Calculated properties

formula & symmetry & case & functional & remark & result \\
\hline
RhPt8Pd2 (001) surface & C2/m & 17.8 Å thin film & PBEsol & - & surface energy σ 2.22 J/m2 \\
ordered GaTe0.5Se0.5 & - & neutral antisite gallium on the tellurium sublattice (Ga(Te)) in a sheet, 32-atom cell, μi = μi(pure element) & vdW-DF-cx & doubtful: it includes the strain energy of another functional's geometry & defect formation enthalpy ΔHf 2.26 eV \\
MgCu2SiS4 (100) surface & I-42m & 13.4 Å thin film & MS1 & - & E_vac − E_VBM 5.61 eV \\
RbNaHg2Br6 & R-3 & - & r2SCAN & - & calculated maximum bandgap in the neighbourhood of the Fermi energy 2.647 eV; calculated E_LUMO − E_HOMO 2.647 eV \\
In7P2Sb5 & Cm & neutral indium vacancy (V(In)) (site 7 of 7), supercell of 42 atoms & PBEsol & doubtful: the moment doesn't fit the electron count, so bands are partly filled on this k-mesh & calculated E_LUMO − E_HOMO 0.000 eV \\
Mg2CdS3 (010) surface & Fdd2 & 18.1 Å thin film & HLE17 & - & E_vac − E_VBM 7.60 eV \\
Ga3Al4P2As5 & I-4m2 & silicon replacing aluminum (Si(Al)) (next to 2 As and 2 P), 1 out of 8 & MS-B86bl & doubtful: it includes the strain energy of another functional's geometry & ΔE_sub 2.01 eV \\
BaSrMg2Si2 & P4mm & neutral silicon vacancy (V(Si)) (site 2 of 2), supercell of 24 atoms & MS1 & - & electronic DOS in a window of about ±0.4 eV centered on the Fermi energy 0.341 states/eV per atom \\
Ti3In (111) surface & Pm-3m & 11.9 Å thin film & r2SCAN+SOC & - & surface energy σ 1.78 J/m2 \\
Ag2AuGaF6 & C2/m & neutral antisite gold on the silver sublattice (Au(Ag)), supercell of 30 atoms & PBE0-1/3 & - & calculated maximum bandgap in the neighbourhood of the Fermi energy 3.724 eV; calculated E_LUMO − E_HOMO 3.724 eV \\
Sr2YAgSe4 & P2/m & - & DD-RSH-CAM & - & calculated maximum bandgap in the neighbourhood of the Fermi energy 1.995 eV; calculated E_LUMO − E_HOMO 1.995 eV \\
Sb3Se4 & R-3m & - & r2SCAN+D3(BJ) & - & electronic DOS in a window of about ±0.4 eV centered on the Fermi energy 0.394 states/eV per atom \\